Simulation summary

clean mixed-dimer InP(001)-(2×4) surface, neutral N atom on P's site, in-plane supercell area 2.77 nm²; ωB97M-V//r2SCAN+rVV10 (remark: r2SCAN+rVV10 missed its lab check; includes a rearrangement of the surface); segregation energy from the seventh atomic layer to the top atomic layer (negative if favourable): 0.34 eV
clean GaAs(001)-β2(2×4), neutral Sb atom on As's site, 2.55 nm² cell; ωB97M-V//r2SCAN+rVV10 (remark: r2SCAN+rVV10 missed its lab check); segregation energy from the seventh atomic layer to the top atomic layer (negative if favourable): -0.46 eV; segregation energy from the seventh atomic layer to the third atomic layer (a fourfold site) (negative if favourable): -0.33 eV; segregation energy from the seventh atomic layer to the third atomic layer (a threefold site next to one anion) (negative if favourable): -0.54 eV; segregation energy from the seventh atomic layer to the fifth atomic layer (negative if favourable): -0.15 eV
clean mixed-dimer InP(001)-(2×4) surface, neutral C atom on P's site, in-plane supercell area 2.77 nm²; rev-vdW-DF2//r2SCAN+rVV10 (remark: r2SCAN+rVV10 missed its lab check; a carrier lies partly on the slab's underside; includes a rearrangement of the surface); segregation energy from the seventh atomic layer to the top atomic layer (negative if favourable): 0.58 eV
clean GaAs(001)-β2(2×4), neutral P atom on As's site, 2.55 nm² cell; ωB97M-V//r2SCAN+rVV10 (remark: r2SCAN+rVV10 missed its lab check); segregation energy from the seventh atomic layer to the top atomic layer (negative if favourable): 0.26 eV; segregation energy from the seventh atomic layer to the third atomic layer (a fourfold site) (negative if favourable): -0.07 eV; segregation energy from the seventh atomic layer to the third atomic layer (a threefold site next to one anion) (negative if favourable): 0.28 eV; segregation energy from the seventh atomic layer to the fifth atomic layer (negative if favourable): -0.03 eV